Computed values

Within r2SCAN-L, Sc4C3 (No. 220) (ε_biax = -0.8% in the (110) plane) is found to have an energy relative to the unstrained structure of 1.547 meV/atom and an average in-plane normal stress (+ tensile, − compressive) of -1.916 GPa. RuAl2 (I4/mmm) (-1.5% biaxial strain in the (100) plane) was studied in PET-OMat-S (machine-learned potential), where its energy relative to the unstrained structure equals 5.647 meV/atom and its average in-plane normal stress (+ tensile, − compressive) equals -4.394 GPa. Sc2CuC2 (No. 12) (uniaxially strained by -3% along [001]) was studied in PET-OMat-S (machine-learned potential) (remark: doubtful: it relaxed to a cell whose proportions differ from the given one's by over 8%), where its energy relative to the unstrained structure equals 3.484 meV/atom and its uniaxial stress (tension positive) equals -2.880 GPa. Within GGA-PBEsol, Ba2CdAs2 (No. 72) (+4.5% [001]/[010] shear strain) is found to have an energy relative to the unstrained structure of 2.777 meV/atom and a shearing stress of 0.623 GPa. Within EAM (force field), iron monoaluminide (No. 221) (+3% [001]/[110] shear strain) is found to have an energy relative to the unstrained structure of 2.401 meV/atom and a shearing stress of 1.912 GPa. Within MACE-MPA-0 (machine-learned potential), Fe2Pd3Pt2Ni (Amm2) (-1.5% uniaxial strain along [010]) is found to have an energy relative to the unstrained structure of 2.378 meV/atom and a uniaxial stress (tension positive) of -3.688 GPa. HfSi5N8 (No. 82) ((001) plane strained biaxially by +3%, remaining dimensions unchanged) was studied in GGA-PBEsol, where its energy relative to the unstrained structure equals 28.70 meV/atom and its average in-plane normal stress (+ tensile, − compressive) equals 14.45 GPa. Within r2SCAN meta-GGA, CdHg3S2Te2 (No. 160) (uniaxially strained by -1% along [1-100]) is found to have an energy relative to the unstrained structure of 0.302 meV/atom and a uniaxial stress (tension positive) of -0.337 GPa. Ca2Pd3AgGa4 (No. 115) ((001) plane strained biaxially by +1%, remaining dimensions unchanged) was studied in PET-OMAD-S (machine-learned potential), where its energy relative to the unstrained structure equals 1.921 meV/atom and its average in-plane normal stress (+ tensile, − compressive) equals 1.601 GPa. NaBeAs (P63/mmc) (-2% biaxial strain in the (10-10) plane) was studied in DFT-LDA, where its energy relative to the unstrained structure equals 5.469 meV/atom and its average in-plane normal stress (+ tensile, − compressive) equals -2.578 GPa. PbSnSeTe (No. 99) (uniaxially strained by -1.5% along [001]) was studied in PET-MAD-S 1.6 (machine-learned potential), where its energy relative to the unstrained structure equals 3.639 meV/atom and its uniaxial stress (tension positive) equals -0.664 GPa. Within PET-OMAD-S (machine-learned potential), Hg2Cd3Te5 (R3m) (+1% biaxial strain in the (11-20) plane) is found to have an energy relative to the unstrained structure of 1.312 meV/atom and an average in-plane normal stress (+ tensile, − compressive) of 0.610 GPa. CdZnGe2As4 (No. 82) (uniaxially strained by +0.8% along [001]) was studied in r2SCAN meta-GGA, where its energy relative to the unstrained structure equals 0.310 meV/atom and its uniaxial stress (tension positive) equals 0.520 GPa. Y4N2STe2 (No. 12) (uniaxially strained by -0.8% along [001]) was studied in GGA-PBEsol, where its energy relative to the unstrained structure equals 0.165 meV/atom and its uniaxial stress (tension positive) equals -0.206 GPa. MoW5Ir4Ni2 (No. 8) (ε_biax = +2.4% in the (001) plane) was studied in r2SCAN meta-GGA (remark: doubtful), where its energy relative to the unstrained structure equals 20.20 meV/atom. Within GFN1-xTB (tight binding), Ga6As3P2Sb (No. 8) (uniaxially strained by +1% along [001]) is found to have an energy relative to the unstrained structure of 0.694 meV/atom and a uniaxial stress (tension positive) of 0.872 GPa. Within r2SCAN meta-GGA, Ru3AlCo3 (R3m) (-3.6% uniaxial strain along [0001]) (remark: not the ground state; doubtful) is found to have an energy relative to the unstrained structure of 19.63 meV/atom and a uniaxial stress (tension positive) of -12.82 GPa. BaMgF4 (Cmcm) (+1% uniaxial strain along [010]) was studied in MACE-MPA-0 (machine-learned potential), where its energy relative to the unstrained structure equals 0.243 meV/atom and its uniaxial stress (tension positive) equals 0.510 GPa. Within PET-MAD-S 1.6+D3(BJ) (machine-learned potential), BaNb2O6 (Pmma) (+1.6% biaxial strain in the (010) plane, other dimensions held) is found to have an energy relative to the unstrained structure of 6.969 meV/atom and an average in-plane normal stress (+ tensile, − compressive) of 4.819 GPa. Within MACE-MPA-0 (machine-learned potential), YCoGa5 (No. 123) (ε_biax = +0.75% in the (001) plane) is found to have an energy relative to the unstrained structure of 0.984 meV/atom and an average in-plane normal stress (+ tensile, − compressive) of 1.192 GPa. Within MEAM (force field), rock-salt niobium carbide (+3.38% [110]/[001] shear strain) is found to have an energy relative to the unstrained structure of 7.278 meV/atom and a shearing stress of 5.787 GPa. Ti2CoPt2CuAl2 (No. 115) (+1.5% [001]/[100] shear strain) was studied in PET-OMat-S (machine-learned potential) (remark: not the ground state), where its energy relative to the unstrained structure equals 0.814 meV/atom and its shearing stress equals 1.228 GPa. Within MACE-MPA-0 (machine-learned potential), α-boron (uniaxially strained by +0.8% along [11-20]) is found to have an energy relative to the unstrained structure of 0.360 meV/atom and a uniaxial stress (tension positive) of 1.998 GPa. lonsdaleite germanium (ε_biax = +4.5% in the (11-20) plane) was studied in PET-OMAD-S (machine-learned potential), where its energy relative to the unstrained structure equals 36.23 meV/atom and its average in-plane normal stress (+ tensile, − compressive) equals 5.285 GPa.